{"compound": "GeNb2GaSb2", "space_group": "P-4m2", "method": "rev-vdW-DF2", "remark": "doubtful: the pseudopotential, basis or grid may have caused an error", "lowest zone-center optical phonon frequency (negative if imaginary) [cm-1]": 80.75}
{"compound": "PdPt₃Si₄Zn₂", "space_group": "C2", "method": "PET-OMat-S (machine-learned potential)", "average volume per atom [Å^3/atom]": 16.4}
{"compound": "Sc3Sb2S", "space_group": "Immm", "system": "on the lattice of Sc3As2S", "method": "TPSS", "calculated E_gap [eV]": 0.00}
{"compound": "Cd₂Pb₂S₃Te", "space_group": "Cm", "system": "+1.6% axial strain along [010] at fixed cross-section", "method": "LDA", "remark": "doubtful: it relaxed to a cell whose proportions differ from the given one's by over 8%", "energy difference ΔE with respect to the unstrained lattice [meV/atom]": 1.852, "stress along the uniaxial loading direction (positive for tension) [GPa]": 1.526}
{"compound": "Bi₂CuNi", "space_group": "P3̄m1", "method": "PBEsol", "average volume per atom [Å^3/atom]": 19.8}
{"compound": "CN₃VW₃", "space_group": "P3m1", "method": "LDA", "average volume per atom [Å^3/atom]": 9.6}
{"compound": "HfZn₄Zr₃", "space_group": "Im3̄m", "method": "PBEsol+SOC", "calculated E_gap [eV]": 0.00}
{"compound": "BaNiSbSn", "space_group": "Cmcm", "method": "r2SCAN", "density of states within about 0.2 eV of the Fermi energy [states/eV per atom]": 0.452}
{"compound": "InSnSr", "space_group": "P6₃mc", "method": "r2SCAN+rVV10+SOC", "formation energy per atom [eV per atom]": -0.54}
{"compound": "BrGaI₂", "space_group": "P1̄", "method": "HSE06+D3", "lowest zone-center optical phonon frequency (negative if imaginary) [cm-1]": 15.47}
{"compound": "B₄ScY", "space_group": "Immm", "method": "r2SCAN", "average volume per atom [Å^3/atom]": 11.1}
{"compound": "Al₄BiInSb₄", "space_group": "Cm", "method": "PBEsol+D3(BJ)", "average volume per atom [Å^3/atom]": 30.2}